Compound & Space group & Method & Field gradient Vzz (Mn) [×10²¹ V/m²] & Field gradient's asymmetry (Mn) & Quadrupole coupling size (Mn) [MHz] & Highest NQR line (Mn) [MHz] & Field gradient Vzz (Al) [×10²¹ V/m²] & Field gradient's asymmetry (Al) \\
\hline
Mg30MnAlO32 & P4/mmm & r2SCAN+U & 9.53 & 0.93 & 76.1 & 20.3 & -3.34 & 0.01 \\